DFT results

formula  symmetry  system  functional  remark  result
ZrPdSi  No. 62  r²SCAN meta-GGA geometry, axes labelled c, a, b from longest to shortest  r²SCAN + SOC  its Fermi surface is small, so slight doping could change this greatly  vF (Fermi-surface average) 3.38 ×10⁵ m/s
gaseous Ir(Me-amd)  -  name: (N,N'-dimethylacetamidinato)iridium  B2GP-PLYP-D3(BJ)//ωB97X-D3(BJ)  not checked against measurements  first vertical ionization energy 6.18 eV; adiabatic ionisation energy 6.06 eV
an O vacancy near the interface of amorphous Al2O3 on amorphous InGa3Zn2O8  -  5.2 Å into the amorphous Al2O3 from interface 1, total charge +2, reaction: H in the O vacancy + H on a nearby anion → the vacancy + H2  HISS  one path at one site in one model; the H2 is bound to the site; the products have a lower arrangement; not checked against measurements  activation energy for the reverse reaction, Ea,r 0.08 eV
AlHMe2 adsorbed on bare C54-TiSi2(001)  -  not dissociated, surface concentration 0.64E14 cm-2  r²SCAN+rVV10  the thin slab distorts; the surface is metastable, as it has a lower form; at best metastable, as a reacted form is lower in r2SCAN+rVV10  d_min(Al_ads-Ti_surf) 2.95 Å; d_min(Al_ads-Si_surf) 2.51 Å; d_min(C_ads-Ti_surf) 2.25 Å; d_min(H_ads-Ti_surf) 1.80 Å; largest Δd(Al-C) on adsorption 0.282 Å; largest Δd(Al-H) on adsorption 0.268 Å
gaseous MnI3  -  name: manganese triiodide  CCSD(T)//ωB97X-D3(BJ)  not checked against measurements; includes a large, rough spin-orbit shift; probably a little low, as the bonds to iodine come out too short  anion vertical electron detachment energy (VEDE) 4.79 eV
N dopant at the O site of amorphous In-Ga-O with cation ratio In:Ga = 3:1  -  O site, original bond lengths 1.93 Å (Ga) and 2.14, 2.16, 2.27 Å (In)  DD-PBE0  a learned potential made the glass; not checked against measurements, and a related check on crystals missed; one site in one model  (1+/1-) CTL below the CBM 0.92 eV; (1+/1-) CTL above the VBM 2.10 eV
low-density amorphous InGaZnO4 (4.75 g/cm³)  -  24 Zn atoms, melt-quench model no. 7, without defects  HSE06 on r²SCAN geometries  such values missed their lab check; a learned potential made the glass  ⁶⁷Zn C_Q magnitude averaged over all sites 27.9 MHz; ⟨abs(C_Q)⟩ of ⁶⁷Zn over the 3 sites with 3 Zn–O bonds each 53.1 MHz; ⟨abs(C_Q)⟩ of ⁶⁷Zn over the 21 sites with 4 Zn–O bonds each 24.2 MHz
β-Si3N4(0001) with 6.0 Cl and 6.0 NH per nm²  -  etch step (*N)2(*NH)SiCl + HCl(g) → (*N)2SiCl2···*NH2 (HCl adding across the Si-N back bond (to *NH)), 1.50 nm² cell  HSE06-D3(BJ)//r²SCAN+rVV10  r2SCAN+rVV10 missed its lab check on barriers  energy barrier from the adsorbed reactants to the transition state 1.99 eV; TS energy relative to isolated reactants 1.80 eV; ΔE‡_rev 0.08 eV; overall activation energy (maximum energy increase from any state to any subsequent state) 1.99 eV
amorphous In-Ga-Zn oxide (In:Ga:Zn = 3:1:2)  -  O atom (bonded to 3 In and 1 Zn; 2.86 Å from the defect) at an O vacancy holding one H (charge +1; as H on metal; the missing O was bonded to 3 In and 1 Zn; nearest metals Zn at 1.8 Å, In at 2.1 Å, In at 2.5 Å, In at 2.6 Å and Zn at 3.6 Å)  LAK on r²SCAN geometries  such values missed their lab check; a learned potential made the glass  nuclear quadrupole coupling constant C_Q of ¹⁷O 4.12 MHz
aqueous cleavage of the Zn-O bond of Zn(OH)(H2O)2-OZn(OH)(H2O)2 (a cluster model of an oxide of In, Ga, Zn or Sn, such as IGZO or ITO) by water (helped by NH3)  -  microsolvated by 3 additional H2O, c(etchant) = 1 mol/L, bond hydrolysis  LC-ωPBE-D3(BJ)/SMD//B3LYP-D4  this method missed its lab check; the metal has fewer neighbors than in many solids, so may react far more easily than its film; the metal may hold too few waters; ωB97M-V's barriers on metals are below measured ones; forms with a further bridge, which can be much lower, were left out  Gibbs free energy of activation ΔG‡ at 25 °C for the greatest climb from the reactants or any previously reached minimum (whether or not on the path) 70.2 kJ/mol; log10 of the Eyring rate constant per bond (s⁻¹) at 25 °C and 1 M etchant 0.5
O-covered Ir(111) (0.25 ML, fcc sites, 2×2)  -  surface Ir atom (bonded to 9 Ir, and to N of the adsorbate; 1.1 Å below the adsorbate-free surface's top heavy atom) beside intact adsorbed NMe3, surface coverage 0.98 nm⁻²  r²SCAN ΔSCF on r²SCAN+rVV10 geometries  its lab check passed, but had no case like this  Ir 4f7/2 XPS peak position on a Fermi-referenced binding-energy scale calibrated with one measured line 60.39 eV; Ir 4f7/2 BE shift from the substrate signal -0.42 eV; Ir 4f7/2 CLS in the initial-state approximation, relative to the substrate peak -0.51 eV; final-state (screening) contribution to the Ir 4f7/2 binding energy shift from the substrate line 0.09 eV
aqueous conversion of [Ge(C6H6O7)(OH)2(H2O)2] (octahedral, singlet, ligand bound by 1 alcohol O and 1 carboxyl O, protonated at carboxyl O ×2) to [Ge(C6H6O7)(OH)2(H2O)] (trigonal bipyramidal, singlet, ligand bound by 1 alcohol O and 1 carboxyl O, protonated at carboxyl O ×2)  -  balanced by liquid water; ligand, in any protonation state: citrate  ωB97M-V/SMD//B3LYP-D4 with 12 explicit outer waters and a learned potential's vibrations  not checked against measurements; unsure by about 10 kJ/mol  change in standard Gibbs free energy at 25 °C 2.0 kJ/mol
amorphous 1:1:2 indium-gallium-zinc oxide  -  O atom (neighbours Ga at 1.91 Å (which has 4 O), Zn at 1.93 Å (3 O), Zn at 2.01 Å (4 O); 3.32 Å from the defect) at an O vacancy (charge +1; the missing O was bonded to 1 In, 1 Ga and 2 Zn; nearest metals Zn at 1.7 Å, Zn at 2.0 Å, In at 2.3 Å, Ga at 2.9 Å and Ga at 3.7 Å)  r2SCAN meta-GGA  a learned potential made the glass; this form is never the stable one in HSE06  s contribution to the local spin moment in the PAW sphere 0.003 electrons; p component of the local spin magnetization in the PAW sphere 0.041 electrons
a 6-atom Mo cluster on monolayer 1T-SnS2  -  lowest form found, unreacted with the surface  rev-vdW-DF2  the same calculation in r2SCAN+rVV10 missed its lab check; a much lower form may have been missed; a larger cell may hold a lower, longer shape; rests on an intact structure that is metastable against reacting with the surface; the program warned about an electronic state; a cluster reacted with the surface in this method; the flat form isn't level  energy cost of splitting off one atom as an isolated adatom 1.02 eV
single Rh atom adsorbed on a pseudomorphic Ir single layer on Rh(111)  -  -  r²SCAN+rVV10  this method missed its lab check on metal adatoms; the program warned about an electronic state; the slab's magnetism may be an artefact; the added element's arrangement is assumed  adsorption energy relative to the free atom (negative = bound) -4.584 eV
amorphous In-Zn oxide (In:Zn = 1:1)  -  Zn atom (neighbours O at 1.91, 1.97, 2.07 and 2.08 Å; nearest metal Zn at 2.89 Å; 2.45 Å from the defect) at interstitial H (charge +1; as a hydroxyl; nearest metals Zn at 2.5 Å, Zn at 2.6 Å, Zn at 2.6 Å, Zn at 2.7 Å and Zn at 2.7 Å)  r²SCAN ΔSCF  not checked against measurements; a learned potential made the glass; the structure isn't a minimum in HSE06; includes a lasting rearrangement of the glass; without the cell's charged background, about 0.2 eV higher per unit of positive charge  Zn 2p core-level binding energy shift relative to the Zn average in the defect-free film 0.21 eV
solid Sn(C6H12NS2)2(C4H9)2 (C6H12NS2 has SMILES CCCCN(C)C(=S)[S-], C4H9 has SMILES [CH2-]CCC)  -  C2/c molecular crystal with 2 formula units in the primitive unit cell  rev-vdW-DF2  this method missed its lab check on differences between like compounds; melting and decomposition are ignored; this method overstates metal-organics' vapor pressures, on average over tenfold; this functional's sublimation energies depend on the pseudopotentials  log10(p_vap/Pa) at 25 °C -12.8; log10(p_vap/Pa) at 225 °C 0.6; log10(p_vap/Pa) at 275 °C 2.4; log10(p_vap/Pa) at 325 °C 3.9; temperature for a sublimation pressure of 1 Torr 539 K
o-ScRuSi  -  -  GGA-PBEsol  not checked against measurements  G/A (ballistic) across (111) 0.608 ×10¹⁵ S/m²; direction-averaged specific Sharvin conductance 0.556 ×10¹⁵ S/m²
a-Ga2O3  -  H atom (neighbours Ga at 1.75 Å (which has 4 O), Ga at 1.78 Å (4 O); nearest O at 2.38 and 2.69 Å) at an O vacancy holding one H (charge 0; as H on metal; the missing O was bonded to 3 Ga; nearest metals Ga at 1.9 Å, Ga at 2.0 Å, Ga at 3.0 Å, Ga at 3.0 Å and Ga at 3.0 Å)  r2SCAN meta-GGA  not checked against measurements; a learned potential made the glass; this form is never the stable one in HSE06  ¹H a_iso 15.3 MHz; smallest-magnitude principal value of the ¹H hyperfine tensor 12.5 MHz; principal ¹H hyperfine coupling constant of intermediate magnitude 13.0 MHz; ¹H HFCC (largest-magnitude principal component) 20.5 MHz
reaction MoO2(NH2)2(g) + e⁻ → MoO(NH2)2(g) + O⁻(g)  -  -  B2GP-PLYP-D3(BJ)//ωB97X-D3(BJ)  not checked against measurements; a ground state's spin is unsure  0 K thermochemical limit for the reaction 5.56 eV
antipolar orthorhombic (Pbca) Hf0.5Zr0.5O2 with Al on 18.8% of the cation sites and compensating vacancies on 4.69% of the O sites  -  stress-free, one quasi-random Hf13Zr13Al6O61 cell  r2SCAN meta-GGA  not checked against measurements  energy relative to the polar o-phase (Pca2_1) 3.0 meV per formula unit
adsorbate-free wurtzite-type ZnO(10-10)  -  surface Zn atom (bonded to 2 O, and to 2 Cl of the adsorbate; 0.2 Å above the adsorbate-free surface's top heavy atom) beside the adsorbed product of the step MoO2Cl* → MoO2* + Cl* (earlier: MoO2Cl2 dissociates at its bond to Cl), surface coverage 0.75 nm⁻²  HSE06 ΔSCF on r²SCAN+rVV10 geometries  its lab check passed, but had no case like this; its calibration, in a metal, may not carry over; the product may have lower forms  binding energy Eb of the zinc 2p3/2 level with respect to the vacuum level of the surface without adsorbates (calibrated to one measured line) 1027.24 eV
Si3H8 adsorbed at the Ni-terminated (100) face of δ-Ni2Si, with axes b < a < c  -  -  rev-vdW-DF2  this method missed its lab check; an adsorbate has partly split  adsorption energy, with more negative values meaning stronger binding -3.50 eV; formation energy w.r.t. SiH4(g) + H2(g) -3.34 eV
hydroxylated m-ZrO2(-111) with 4.5 bridging OH/nm²  -  reaction O-H* + MoCl5 → O-MoCl4* + HCl at a full inhibitor layer of acetylacetone (enol) (bound by Hacac + OH* → C5H7O2* + H2O; 3.0 per nm²), 1.33 nm² periodic slab, gas held at 10 Pa  transition-state theory on r²SCAN+rVV10  not checked against measurements; an unconfirmed saddle; the adsorbed precursor is ionized, so this holds only at about one per cell; with estimated vibrations  lg(r_net / s⁻¹) per site, competing pathways excluded, T = 250 °C -12.5; lg(r_net / s⁻¹) per site, competing pathways excluded, T = 400 °C -9.8; lg(r_net / s⁻¹) per site, competing pathways excluded, T = 550 °C -8.0